{"formula": "MoC", "sg": "P-6m2", "case": "dissolved Cd, rich limits set by the pure elements or spontaneous vacancies, ignoring other compounds", "xc": "r2SCAN", "remark": "this method missed its lab check; this route is in doubt", "equilibrium E_a for C-vacancy-assisted diffusion from the ground-state site, Mo-rich [eV]": 7.55, "equilibrium E_a for C-vacancy-assisted diffusion from the ground-state site, C-rich [eV]": 8.84}
{"formula": "hexagonal vanadium nitride", "sg": "P-6m2", "case": "Re at the vanadium position, chemical-potential range limited by precipitation of the pure elements or by vacancies forming spontaneously, without other compounds as competing phases", "xc": "r2SCAN", "remark": "not checked against measurements", "dissolution energy of Re from bulk Re (V-rich) [eV]": 2.19, "dissolution energy of Re from bulk Re (N-rich) [eV]": -0.52}
{"formula": "additional He atom in a-TaN", "case": "average over simulation cells, zero-point energy not included", "xc": "r2SCAN", "remark": "not checked against measurements; a learned potential made the glass", "dissolution energy at the most stable site per atom, from He gas [eV]": 0.70}
{"formula": "monoclinic hafnium oxide", "case": "Ca at the Hf position neighboring F at the O position, charge 0, spin 1/2, on the O site with 3 Hf at a mean 2.08 Å, about C1 symmetry, nucleus: Ca with 1 F at 2.23 Å and 6 O at 2.25 to 2.38 Å, part of the defect, 2.35 Å from the atom with the most spin", "xc": "PBEsol on HSE06 geometries", "remark": "this charge is never the stable one; the isotropic part lacks core polarization", "A_iso(⁴³Ca) [MHz]": -8.06, "anisotropic ⁴³Ca hyperfine constant b (A∥ = a + 2b) [MHz]": -2.59}
{"formula": "cubic ruthenium monosilicide", "sg": "Pm-3m", "case": "Ni diffusion by exchange with a vacancy, Ru sublattice, paired with V_Ru, rich limits at the elemental references or the onset of spontaneous vacancy formation, other compounds not considered", "xc": "RPBE on r2SCAN geometries", "remark": "the same calculation in r2SCAN missed its lab check; an upper bound; diffusion in real samples may be far faster", "activation energy for diffusion including vacancy formation in the ruthenium-rich limit [eV]": 4.19, "activation energy for diffusion including vacancy formation in the silicon-rich limit [eV]": 3.72}
{"formula": "Hf(NMe2)4 adsorbed on Ge(111), with one H on each top Ge atom", "case": "non-dissociative adsorption, θ = 0.80 nm⁻²", "xc": "r2SCAN+rVV10", "net Bader charge of the adsorbate [e]": -0.01, "VL shift upon adsorption [eV]": -0.22}
{"formula": "freestanding anatase-phase (I41/amd) TiO2 nanosheet with (101) faces and 6 cation layers", "case": "2×1 cell, bare, 1 Al on Ti sites and 1 F on O sites per 39 Å² cell, dopants in the second cation layer", "xc": "LDA on r2SCAN+rVV10 geometries", "remark": "the same calculation in r2SCAN+rVV10 missed its lab check", "energy change on moving Al from the slab center to the given site (negative if downhill) [eV per Al]": -0.062}
{"formula": "surface reaction NH2(a) → NH(a) + H(a) on the Si termination of HfSi(210) (unit cell axes b < c < a)", "xc": "rev-vdW-DF2", "remark": "this method missed its lab check", "activation energy from the adsorbed reactant [eV]": 0.97}
{"formula": "zircon (ZrSiO4)", "case": "P at the Si position neighboring a missing O atom, charge 0, spin 1/2, about Cs symmetry, nucleus: O with 1 Si at 1.63 Å and 2 Zr at 2.12 to 2.28 Å, 5.77 Å from the atom with the most spin", "xc": "PBEsol on HSE06 geometries", "isotropic hyperfine parameter a for ¹⁷O [MHz]": -15.0, "¹⁷O dipolar hyperfine coupling T (A∥ = a_iso + 2T) [MHz]": -0.88, "¹⁷O quadrupole coupling constant [MHz]": -2.67, "integrated spin magnetization in the atom's Voronoi volume [electrons]": 0.009}
{"formula": "B1-phase GaN with Ca occupying 4.17% and Ge occupying 4.17% of cation sites", "case": "zero stress, one Ga44Ca2Ge2N48 special quasirandom structure (SQS)", "xc": "r2SCAN+rVV10", "effective CN of N": 5.8, "mean N bond length [Å]": 2.110}
{"formula": "non-crystalline In–Ga–Zn oxide with [In]:[Ga]:[Zn] = 1:1:4", "case": "Zn atom (neighbours O at 1.97, 2.01 and 2.01 Å; H at 1.65 Å; nearest metal Zn at 2.57 Å; 1.65 Å from the defect) at an O vacancy holding one H (charge +1; as H on metal; the missing O was bonded to 1 In and 2 Zn; nearest metals Zn at 1.7 Å, Zn at 1.7 Å, Zn at 2.8 Å, In at 3.0 Å and In at 3.3 Å)", "xc": "LAK on r2SCAN geometries", "remark": "such values missed their lab check; a learned potential made the glass; includes a lasting rearrangement of the glass", "QCC C_Q for Zn-67 [MHz]": 20.2, "η (EFG)": 0.44}
{"formula": "wurtzite aluminum nitride", "case": "B at the Al position neighboring Be at the Al position, charge 0, C1 symmetry, local vibrational mode: the only one, in a phonon gap", "xc": "r2SCAN", "remark": "its lab check passed, but had no case like this", "harmonic wavenumber ν̃ [cm-1]": 593, "harmonic LVM frequency for ¹⁰B instead of ¹¹B at the defect B site [cm-1]": 598}
{"formula": "amorphous In-Zn oxide (In:Zn = 5:1)", "case": "O atom (bonded to 4 In; 3.32 Å from the defect) at an O vacancy holding one H (charge +1; as H on metal; the missing O was bonded to 3 In; nearest metals In at 2.0 Å, In at 2.0 Å, In at 2.2 Å, Zn at 3.3 Å and In at 3.6 Å)", "xc": "r2SCAN", "remark": "such values missed their lab check; a learned potential made the glass", "¹⁷O quadrupole coupling C_Q (eQV_zz/h) [MHz]": 3.06, "η (EFG)": 0.66}
{"formula": "otherwise H-covered GaN(0001)", "case": "reaction GeH4(g) + NH2* → NH(GeH3)* + H2(g) (exchange with a surface group; the two bonds swap partners) at a surface Ga atom, H on three top atoms in four, a neighbouring Ga bears H, 1.05 nm² cell", "xc": "transition-state theory on RPBE//r2SCAN+rVV10", "remark": "not checked against measurements; the surface rearranged as it relaxed", "log10 r (r in s⁻¹ per free site), from the gas phase at 1 Torr and 700 °C": -1.5, "log10 r (r in s⁻¹ per free site), from the gas phase at 1 Torr and 900 °C": -0.8, "log10 r (r in s⁻¹ per free site), from the gas phase at 1 Torr and 1100 °C": -0.2, "base-10 logarithm of the rate constant (s⁻¹) at 700 °C, with an intermediate as the initial state": 6.6, "base-10 logarithm of the rate constant (s⁻¹) at 900 °C, with an intermediate as the initial state": 7.7, "base-10 logarithm of the rate constant (s⁻¹) at 1100 °C, with an intermediate as the initial state": 8.4}
{"formula": "tetragonal TiAlN2", "sg": "I41/amd", "case": "bound P–vacancy pair, with the vacancy on the Al site,", "xc": "r2SCAN", "remark": "not checked against measurements; the small cell strains the interstitial, raising its energy; the lone vacancy reconstructs, with one Ti atom moved from its own site to a site of Al", "log10 of the vacancy concentration per host atom required to trap 50% of the P at 100 °C": -49.4, "log10 of the vacancy concentration per host atom required to trap 50% of the P at 400 °C": -27.6, "log10 of the vacancy concentration per host atom required to trap 50% of the P at 800 °C": -17.4}
{"formula": "amorphous In-Zn oxide (In:Zn = 2:1)", "case": "O atom (bonded to 2 In and 2 Zn at 2.07 to 2.32 Å), defect-free, quenched sample 4", "xc": "r2SCAN", "remark": "such values missed their lab check; a learned potential made the glass", "¹⁷O quadrupole coupling C_Q (eQV_zz/h) [MHz]": -2.21, "η (EFG)": 0.64}
{"formula": "surface reaction between Al(CH3)3F* and PtF5* giving Al(CH3)2F* and Pt(CH3)F5* on platinum (111)", "xc": "harmonic transition-state theory on r2SCAN+rVV10//rev-vdW-DF2", "remark": "the same calculation in rev-vdW-DF2 missed its lab check on barriers; a bond is so stretched that an adsorbate may be little more than its pieces; only an estimate, as no saddle converged", "log₁₀(k_−1/s⁻¹), reverse step, per site with θ = 1 for each reacting adsorbate, T = 300 °C": -3.9}
{"formula": "zincite (zinc oxide)", "case": "Ga at the Zn position neighboring a missing Zn atom, energetically preferred configuration in each charge state", "xc": "DD-r2SCAN", "remark": "not checked against measurements", "transition level ε(1+/0) measured from the VBM [eV]": 0.93, "rate of change with pressure of E_T − E_V for the (+1/0) level [meV/GPa]": -22, "pressure coefficient of the (+1/0) transition level relative to the conduction band, as depth below the CBM [meV/GPa]": 38}
{"formula": "(1-102)-oriented α-Al2O3 with a hydroxylated surface (4.1 terminal and 4.1 bridging OH sites/nm²)", "case": "band of the symmetric Si-C stretch of CH3 bonded to Si (one mode per cell) at the reacting site after the step O-H* + SiMe3(NMe2) → O-SiMe3* + HNMe2, 1.2 nm² surface cell", "xc": "r2SCAN+rVV10", "remark": "such values missed their lab check in r2SCAN+rVV10; the product may have lower forms", "band position (harmonic approximation) [cm-1]": 634}
{"formula": "bulk MnCl2", "sg": "R-3m", "case": "etch reaction MnCl2(s) + HCOOH(g) → MnCl(HCOO)(g) + HCl(g)", "xc": "r2SCAN+rVV10", "overall reaction energy per removed atom [eV]": 2.50}
{"formula": "gas-phase conversion of ZrF4 to ZrBrF3 via protonolysis by HBr with release of HF", "xc": "PW6B95-D3(BJ)//ωB97X-D3(BJ)", "remark": "the same calculation in ωB97M-V missed its lab check on transition metals' reaction enthalpies", "molar reaction enthalpy Δ_rH at T = 298 K [kJ/mol]": 23.0}
{"formula": "4-layer stack of BN in Ab Bc Cb Ac stacking", "case": "site letters run upward through the stack, cations lowercase and anions uppercase", "xc": "optB86b-vdW", "remark": "not checked against measurements; this method probably binds layers somewhat too strongly", "interlayer binding energy per interface [meV/Å²]": 25.24}
{"formula": "cubic indium phosphide", "sg": "F-43m", "case": "cleavage along the (111) plane, cleavage between adjacent In and P planes spaced 2.56 Å apart", "xc": "r2SCAN", "cleavage stress σ at an opening of 0.15 Å (unrelaxed) [GPa]": 8.44, "cleavage stress σ at an opening of 0.3 Å (unrelaxed) [GPa]": 13.0, "cleavage stress σ at an opening of 0.45 Å (unrelaxed) [GPa]": 15.1, "cleavage stress σ at an opening of 0.6 Å (unrelaxed) [GPa]": 15.7, "cleavage stress σ at an opening of 0.8 Å (unrelaxed) [GPa]": 15.3, "cleavage stress σ at an opening of 1.05 Å (unrelaxed) [GPa]": 13.6}
{"formula": "aqueous cleavage of the Si-O bond of Si(OSi(OH)3)F2-OSi(OH)3 (a cluster model of SiO2) by acid hydrolysis with H3O⁺", "case": "3 added explicit waters, c(etchant) = 1 mol/L, along the associative path", "xc": "ωB97M-V/SMD//B3LYP-D4", "remark": "this method missed its lab check; probably too high, as the hydronium must stay beside the bond", "Gibbs free energy of the third intermediate (adduct) relative to the separated reactants at 25 °C [kJ/mol]": 71.0, "Gibbs free energy of the fourth transition state (Si-O bond cleavage) relative to the separated reactants at 25 °C [kJ/mol]": 73.5, "free energy of the product complex with respect to the isolated reactants at 25 °C [kJ/mol]": 51.7}
{"formula": "bare Ru(10-10)", "case": "recoil ejection of Ru from the surface, kick 25° from the outward normal at a random open azimuth to the Ru atom, which has 8 Ru-Ru bonds to the surface and is outermost, 0.92 nm² cell at 0 K", "xc": "r2SCAN molecular dynamics", "remark": "this method missed its lab check on differences between elements' cohesive energies; r2SCAN probably overstates the slab's magnetism; a weaker kick sends it skimming sideways, and might free it in the end", "threshold recoil energy E_th [eV]": 10.8, "recoil threshold in units of the frozen-atom removal energy": 1.40}
{"formula": "PtSSe/PtS2 heterobilayer (top/bottom) in AbC/BaC stacking, upper layer S-Pt-Se bottom to top", "case": "stacking listed bottom to top, anions in uppercase, layers strained to a common in-plane lattice constant", "xc": "HSE06 on r2SCAN+rVV10 geometries", "remark": "not checked against measurements", "energy of the top of the valence band measured from the vacuum level on the upper side, at 0.23 of the distance from Γ to K [eV]": -5.642, "contribution of layer 1 from the bottom to the valence band maximum [%]": 39, "contribution of layer 2 from the bottom to the valence band maximum [%]": 61, "E_C − E_vac (vacuum above, CBM at k = Γ + 0.50(M − Γ)) [eV]": -3.984, "CBM weight on layer 1 from the bottom [%]": 45, "CBM weight on layer 2 from the bottom [%]": 55}
{"formula": "shorted capacitor of wurtzite Al0.67Sc0.33N (0001) on Pt(111) and under Hf-ended HfN(111)", "case": "8 cation planes thick, ordered alloy with zigzag chains of the rarer cation, fcc Pt and rock-salt HfN strained to fit the film, abrupt single-domain model, polarized toward the top interface", "xc": "TASK on r2SCAN+rVV10 geometries", "remark": "not checked against measurements", "out-of-plane electric field E_z inside the film (negative if antiparallel to P) [MV/cm]": -8.7}
{"formula": "(111) surface of iridium with 25% of its fcc hollows occupied by oxygen in a 2×2 superstructure", "case": "C atom (bonded to H and 2 C, and to Ir of the surface; one of 3 alike) of intact adsorbed CpH, adsorbed at a surface density of 0.98 × 10¹⁴ per cm²", "xc": "PBEsol ΔSCF on r2SCAN+rVV10 geometries", "remark": "not checked against measurements; a bond of the surface opens", "core-level C 1s binding-energy shift (relative to C bonded to H and 2 C in gaseous CpH, a mean over 3 such atoms, after adding the adsorbate-free surface's work function) [eV]": -0.66}
{"formula": "α-cristobalite SiO2(101) with 4.9 single silanols per nm²", "case": "loss peak (mostly the O-H stretch of weakly hydrogen-bonded OH bonded to Si; the lower in wavenumber of 2 such) in the infrared difference spectrum (after less before, reacting groups only, field normal to the surface, 20 cm-1 line width) of the step O-SiMe3* + HfCl4 → O-HfCl3* + SiMe3Cl (earlier: SiMe3(NMe2) binds at O-H and loses NMe2 as HNMe2), 1.6 nm² cell", "xc": "r2SCAN+rVV10", "remark": "such values missed their lab check in r2SCAN+rVV10; the product may have lower forms", "band position (harmonic approximation) [cm-1]": 3696}
{"formula": "CH3CH2CH3 on Al-terminated D0₂₃-ZrAl3(110)", "xc": "optB88-vdW//rev-vdW-DF2", "remark": "the same calculation in rev-vdW-DF2 missed its lab check on binding energies", "harmonic ΔG_ads at 200 °C, 10 Pa [eV]": 0.71, "harmonic ΔG_ads at 300 °C, 10 Pa [eV]": 0.92, "harmonic ΔG_ads at 400 °C, 10 Pa [eV]": 1.13}
{"formula": "cyclo[C(CH2CH3)CH2CH2CH2CH](ads) on RuAl(110), Al/Ru-terminated", "xc": "detailed balance with unit sticking on rev-vdW-DF2", "remark": "this method missed its lab check on binding energies", "log10 of the desorption rate constant in s⁻¹ at 200 °C": 3.0, "log10 of the desorption rate constant in s⁻¹ at 300 °C": 5.7, "log10 of the desorption rate constant in s⁻¹ at 400 °C": 7.5}
{"formula": "wurtzite Zn0.67Mg0.33O with Sc on 4.17% of the cation sites and compensating vacancies on 2.08% of the cation sites", "case": "stress-free, one quasi-random Zn29Mg16Sc2O48 cell, lowest unconstrained path found for polarization reversal in 48 formula units", "xc": "LDA", "remark": "not checked against measurements", "energy barrier for polarization reversal [meV per formula unit]": 25.5}